First-principles data

## hexagonal ZnZr4N2S (P-6m2)
r2SCAN results
average Bader charge of Zn: -1.15 e
average Bader charge of Zr: 1.65 e
average Bader charge of N: -1.99 e
average Bader charge of S: -1.47 e

## monoclinic Zn2NiV3O8 (C2)
r2SCAN+U shifted to the HSE06 gap results
refractive index at 589 nm nearly normal to the ab plane: 2.36
refractive index nb at 589 nm: 3.07
refractive index at 589 nm in a direction 3° from the a axis: 5.26

## KEr(SeO4)2 (P-3)
r2SCAN shifted to the HSE06 gap results
refractive index perpendicular to the c axis at 589 nm: 1.64
refractive index for 589 nm light polarised parallel to the c-axis: 1.67

## trigonal Na2IrBr6 (P-31m)
r2SCAN+rVV10 results
atomic volume: 28.6 Å³/atom

## C4H5N3I2 (P-1)
r2SCAN + SOC results
energy separation of the spin-split valence bands: 0.00 meV
coefficient α of the SOC-induced valence-band spin splitting: 0.00 eV Å
conduction-band spin splitting: 0.00 meV
spin-splitting parameter α of the conduction band: 0.00 eV Å

## Sc5Au4Zn (P4/mmm)
r2SCAN results
CIELAB lightness: 66
CIE 1976 a* coordinate: 10
b* coordinate in CIELAB colour space: 6
C*ab: 11

## tetragonal LiFeInF6 (P42nm)
r2SCAN+U results
formation energy relative to the convex hull: 10 meV atom⁻¹
crystal density: 4.42 g/cc

## ScHfIn2 (P4/mmm)
r2SCAN results
number of 5p electrons per indium atom in filled states: 2.4
centre of gravity of the occupied In 5p states with respect to the Fermi energy: -2.88 eV

## SrCu2SiSe4 (I222)
r2SCAN results
average volume of strontium atoms by Bader partitioning: 20.1 Å^3
average volume of copper atoms by Bader partitioning: 16.3 Å^3
average volume of silicon atoms by Bader partitioning: 8.3 Å^3
average volume of selenium atoms by Bader partitioning: 31.9 Å^3

## orthorhombic CaSc5In6 (Immm)
r2SCAN results
main component Vzz of the EFG tensor at Ca: -0.42 ×10²¹ V/m²
electric field gradient asymmetry η at the calcium nucleus: 0.80
magnitude of the Ca quadrupole coupling constant: 0.417 MHz
highest-frequency Ca NQR line: 0.083 MHz

## orthorhombic SnTeO4 (Pnc2)
r2SCAN shifted to the HSE06 gap results
refractive index along the a axis at 589 nm: 2.39
refractive index nb at 589 nm: 2.40
refractive index for 589 nm light polarised parallel to the c-axis: 2.18

## LaPdSbO6 (P312)
r2SCAN results
main component Vzz of the EFG tensor at La: -12.6 ×10²¹ V/m²
electric field gradient asymmetry η at the lanthanum nucleus: 0.00
magnitude of the La quadrupole coupling constant: 62.9 MHz
highest-frequency La NQR line: 13.5 MHz
main component Vzz of the EFG tensor at Sb: 4.80 ×10²¹ V/m²
electric field gradient asymmetry η at the antimony nucleus: 0.00

## monoclinic MnIBr (P21/c)
r2SCAN+U+rVV10 results
maximum sphere-projected spin moment: 4.56 μB
energy of the lowest competing magnetic order relative to the lowest altermagnetic order: -2.7 meV per magnetic atom

## CrAl6 (Cmcm)
r2SCAN results
shortest Cr–Al distance: 2.48 angstrom

## Sr2Mg5Si3 (P4mm)
r2SCAN results
dNN(Si–Si): 2.42 angstrom
shortest Mg–Si distance: 2.67 angstrom
shortest Sr–Si distance: 3.40 angstrom

## trigonal RbTlCaBr6 (P-31c)
r2SCAN+rVV10 results
occupied Br 4p band centre relative to the VBM: -0.86 eV